First-principles data

LDA predicts that B_Al⁰ (site 1 of 2) in InAl2B2As5 in #1 (30-site supercell) has a calculated widest gap near the Fermi level of 0.289 eV and a calculated gap between filled and empty levels of 0.289 eV.
r²SCAN predicts that the (100) Rb4GaI5 surface in #79 (5.6-Å-thick slab) has a mean distance to the nearest neighbour of 3.386 Å, a distance between the film's outermost nuclei of 5.273 Å and a shortest distance between two atoms of 2.806 Å.
rVV10 predicts that BiSb3Se4Te2 in #8 has a volume of 30.6 Å³/atom.
r²SCAN predicts that Co_Si⁰ in CaCo2SiP in #107 (25-site supercell) has a mean outward shift of the defect site's first shell of neighbours of -0.034 Å and a largest shift of a host atom of 0.096 Å.
optB86b-vdW gives the (110) lanthanum antimonide surface in #123 (14.6-Å-thick slab) (remark: doubtful) a density of states within about 0.2 eV of the Fermi level of 0.484 states/eV per atom.
HSE06 predicts that a thin (001)-oriented layer of HfZr2Rh3 (thickness ≈ 15 Å, indices referred to the ordered cell, Ni substituted for the outermost Rh) has a density of states within about 0.2 eV of the Fermi level of 0.410 states/eV per atom.
HSE06 predicts that Pb substituting for Si (next to 4 Si and 4 Zr) in ZrSi2 in C2/c (1 in 20) has a density of states within about 0.4 eV of the Fermi level of 0.229 states/eV per atom.
r²SCAN predicts that the (001) surface of VGa2Al8 in P-1 (20.8 Å film) has a calculated band gap of 0.00 eV.
r²SCAN predicts that a neutral V interstitial in KVS2O8 in R-3 (36-atom cell, from the pure elements) has a formation energy of 0.66 eV.
PBEsol predicts that Ge substituting for Te in NiAs-type MgTe in P63/mmc (2.78% Ge) (remark: doubtful: the moment doesn't fit the electron count, so bands are partly filled on this k-mesh) has a net spin moment of the cell of 1.495 μB and a largest spin moment on one atom of 0.435 μB.
optB88-vdW gives Pd_Si (site 2 of 4) in silica in #1 (substituted fraction x = 1/8) a substitution energy of 9.43 eV.
r²SCAN predicts that In substituting for Sn (6-fold site) in Pt2AuSn4 in R-3m (1 in 16) has a density of states within about 0.4 eV of the Fermi level of 0.324 states/eV per atom.
HISS gives a neutral Sn-on-Ge antisite in Sn7Ge2Si7 in P2 (32-atom cell) a density of states within about 0.4 eV of the Fermi level of 0.005 states/eV per atom.
r²SCAN gives Sc_Pt⁰ (site 1 of 3) in La2ScPt4Al3 in #115 (supercell size: 30 atoms, reference: pure elements) a formation energy of 2.12 eV.
HISS predicts that Ti13Mo13Si2C24 in #1 (well-separated dopants) (remark: doubtful: the cells may differ in a second way, such as a distortion that only some of them made, so their differences needn't come from the stated change) has a density of states within about 0.4 eV of the Fermi level of 0.062 states/eV per atom.
HSE06 gives Sb_S in FeSeS in #14 (substituted fraction x = 1/8) (remark: doubtful: it includes the strain energy of another functional's geometry) a substitution energy of 2.20 eV.